Simulation summary

PBEsol+D3(BJ) run on rhombohedral Sn₂ZnCuO₆ in R3 (remark: doubtful: it includes the strain energy of another functional's geometry) finished: formation energy = -1.40 eV per atom
PBE run on orthorhombic CoFe₃B₂ in Fmm2 (remark: doubtful: it includes the strain energy of another functional's geometry) finished: formation energy = -0.25 eV per atom